Calculated properties

GLLB-SC gives rhombohedral ordered In₀.₅Al₀.₅N (#160) (biaxially strained by +1.6% in the (10-10) plane) a theoretical smallest valence-to-conduction band gap at the same k-point of 1.625 eV. In experiments on In0.5Al0.5N (alloy, wurtzite, P63mc), the optical gap is 2.56 eV (film, sputtered on sapphire, degenerate n-type 10^20-10^21 cm-3, Burstein-Moss shifted).
GW (G0W0@PBE) predicts that rhombohedral CdGa₄P₄Se (#160) has a theoretical smallest valence-to-conduction band gap at the same k-point of 2.089 eV.
r²SCAN+D3(BJ) predicts that trigonal TiSnS₄ (#156) (-3% biaxial strain parallel to (0001), zero out-of-plane strain) has a theoretical smallest valence-to-conduction band gap at the same k-point of 0.697 eV.
OFR2 predicts that orthorhombic Mn₂SnS₄ (#65) ([010], [100] shear strain component = +2.25%) has a theoretical smallest valence-to-conduction band gap at the same k-point of 0.853 eV.